Formula, Space group, Theory, Remark, Formation enthalpy [eV/atom]
Rh3TiY2, P4/mmm, r2SCAN, -, -0.82
ZnNi5Se, P4/mmm, HSE06, -, -0.15
Cu3PtTa2, R-3m, r²SCAN+SOC, -, -0.09
Pt2HfS2Se4, Cm, optB88-vdW, -, -0.80
Ta6V2CrCo3, Immm, r2SCAN, doubtful, -0.07
Cu2MgB2, I4/mmm, TM, -, 0.11
MoNiGa, I4mm, r2SCAN, -, -0.14
CdMgS2, R-3m, N12, -, -0.64
HfTi4S10, C2/m, rMS-RPBEl, doubtful: it includes the strain energy of another functional's geometry, -1.28
SnAl2Pd9, P-3m1, PBEsol, -, -0.59
Ti5ZrO2, Imm2, r2SCAN, "doubtful: the cells may differ in a second way, such as a distortion that only some of them made, so their differences needn't come from the stated change", -1.53
ZnMn2Au, I-4m2, PBEsol, not the ground state, 0.15
BiIn2SbTe4, P2/m, r²SCAN+SOC, -, -0.23
Mo2TaCN2, Cm, PET-OMat-S (machine-learned potential), -, -0.59
OsIr3, Cmmm, RPA@r²SCAN, -, 0.02
SnZrBa2O6, P4/mmm, HSE06, -, -2.84